Simulation summary

At the DD-r2SCAN level, the P_Al defect in AlN (total magnetic moment 1 μB for q = +1 and 0 μB for q = 0, metastable configuration at q = +1) (remark: one charge is never the lowest (negative U)) shows a donor level (0/+) above E_v of 3.74 eV and a donor level (0/+) below E_c of 2.91 eV. At the DD-r2SCAN level, B_C–Sc_Si in 4H-SiC [No. 186] (ground-state structure at each charge state q) (remark: the pair may not be bound; its two charges lie on unlike sites or axes; not checked against measurements) shows a double acceptor level (2-/-) above E_v of 2.62 eV, a pressure coefficient of ε(-1/-2) − E_V of 7 meV/GPa and a pressure coefficient of the energy separation from the (-1/-2) level up to the CBM of -4 meV/GPa. At the rev-vdW-DF2 level, Si_Ge in a puckered GeSe single layer without substrate (remark: an unsure charge correction; such values missed their lab check) shows a transition level (2-/0) above E_v of 1.53 eV, a transition level (2-/0) below E_c of -0.34 eV and a (0/-2) charge transition level relative to the vacuum level of -3.18 eV. At the HSE06 level, Ga_Zn–V_Zn in ZnGaInO4 [No. 10] (ordered-cation model, N↑ − N↓ equivalent to 1 μB at q = +2 and 0 μB at q = +1) (remark: one charge is never the lowest (negative U)) shows a double donor level (+/2+) above E_v of 1.04 eV and a double donor level (+/2+) below E_c of 1.98 eV. At the HSE06 level, the N_O defect in HfO2 [No. 29] (4-fold Hf-coordinated O site, mean distance 2.18 Å, total magnetic moment 0 μB for q = +7 and 1 μB for q = +6) (remark: it has rearranged away from the named sites; one charge is never the lowest (negative U); an unsure charge correction; a lower structure may be missing) shows a transition level (6+/7+) above E_v of 1.36 eV and a transition level (6+/7+) below E_c of 4.73 eV. At the HSE06 level, the Pd_i defect in hexagonal CdS (remark: a lower state may be missing; less sure for a partly filled d or f shell; this method missed its lab check) shows a donor level (0/+) above E_v of 0.85 eV and a donor level (0/+) below E_c of 1.38 eV. At the HISS level, the Ca_In defect in bixbyite In2O3 (6-fold O-coordinated In site, mean distance 2.18 Å, total magnetic moment 2 μB for q = +1 and 1 μB for q = 0) (remark: the same atoms are lower as another defect; the host itself traps this carrier about as well; this method missed its lab check) shows a donor level (0/+) above E_v of 0.80 eV and a donor level (0/+) below E_c of 2.75 eV. At the HSE06 level, Ge_Si–Hf_Si in beta-Si3N4 [No. 176] (total magnetic moment 1 μB for q = -1 and 0 μB for q = -2, metastable configuration at q = -1) (remark: it has rearranged away from the named sites; one charge is never the lowest (negative U)) shows a double acceptor level (2-/-) above E_v of 2.92 eV and a double acceptor level (2-/-) below E_c of 2.84 eV. At the r2SCAN level, a vacancy of O next to a vacancy of O in α-quartz SiO2 [P3221] (net spin 1 μB at charge +3 and 0 μB at charge +2, in a metastable form at charge +2) (remark: one charge is never the lowest (negative U); an unsure charge correction; this method missed its lab check) shows a triple donor level (2+/3+) above E_v of 1.15 eV and a triple donor level (2+/3+) below E_c of 5.45 eV. According to r2SCAN with HSE06 band edges, the Ru_i defect in cubic La2O3 (remark: a lower state may be missing; less sure for a partly filled d or f shell; r2SCAN misplaces the host's 4f levels; the host's gap may be too narrow) has a triple donor level (2+/3+) above E_v of 1.73 eV, a triple donor level (2+/3+) below E_c of 3.20 eV, a double donor level (+/2+) above E_v of 3.23 eV, a double donor level (+/2+) below E_c of 1.69 eV, a donor level (0/+) above E_v of 3.57 eV and a donor level (0/+) below E_c of 1.36 eV. According to HSE06, N_O–Si_Al in θ-Al2O3 (ground-state structure at each charge state q) (remark: the pair may not be bound; not checked against measurements) has a double donor level (+/2+) above E_v of 0.50 eV, a pressure coefficient of ε(+2/+1) − E_V of -14 meV/GPa and a pressure coefficient of the energy separation from the (+2/+1) level up to the CBM of 59 meV/GPa. According to DD-r2SCAN, In_Sn–In_Sn in cassiterite (SnO2) (ground-state structure at each charge state q) (remark: the pair may not be bound; not checked against measurements) has a double acceptor level (2-/-) above E_v of 1.82 eV, a pressure coefficient of ε(-1/-2) − E_V of 1 meV/GPa and a pressure coefficient of the energy separation from the (-1/-2) level up to the CBM of 53 meV/GPa.